Simulation summary

| Compound | Space group | Case | Theory | Net spin on the atom (in its Voronoi cell) [electrons] |
|---|---|---|---|---|
| monoclinic HfO2 | P21/c | C on O's site next to Nb on Hf's site, charge -2, spin 1/2, on the O site with 4 Hf at a mean 2.20 Å, about C1 symmetry, nucleus: Hf with 7 O at 2.05 to 2.27 Å, 3.43 Å from the atom with the most spin | PBEsol on HSE06 geometries | 0.010 |